[r²SCAN] chalcopyrite BeSiN₂ [#122], biaxially strained by -1.5% in the (100) plane: c = 7.998 Å, ρ = 3.303 g/cm³, mean NN distance = 1.739 Å, shortest Si nearest-neighbour distance = 1.733 Å, first-shell Si bond distance (max.) = 1.734 Å, out-of-plane strain ε⊥ for the (100) orientation = 1.165 % [experimental value: unstrained BeSiN2 (wurtzite, P63mc): density 3.24 g/cm³ (calculated from lattice parameters, X-ray)]
[HSE06] cubic Li₃Sb [#225] (remark: without LO-TO splitting): highest-frequency Γ mode without LO–TO splitting = 341 1/cm